Computed values

At the r2SCAN level, InAu$_{2}$PdBa$_{8}$ (space group P2/m) shows a formation energy of -0.44 eV per atom. At the r2SCAN+rVV10 level, C16H14Ag2CuN6 (space group C2/c) shows a formation energy of 0.10 eV per atom. At the r2SCAN+rVV10 level, La5BiAs4 (space group I4/mmm) shows a formation energy of -1.69 eV per atom. According to r2SCAN+U, CoBa$_{2}$KO$_{4}$ (space group I4/mmm) has a formation energy of -2.15 eV per atom.